Calculated properties

crystal  space group  system  theory  remark  activation energy for Nb-vacancy-mediated diffusion at equilibrium under Nb-rich conditions, referenced to the most stable site [eV]  equilibrium activation energy for diffusion by the Nb vacancy mechanism, relative to its most stable site (N-rich limit) [eV]
trigonal Nb2N  #162  Ag impurity, rich limits from the elemental reference phases or the onset of spontaneous vacancy formation, neglecting secondary compound phases  r2SCAN  this method missed its lab check  5.97  4.39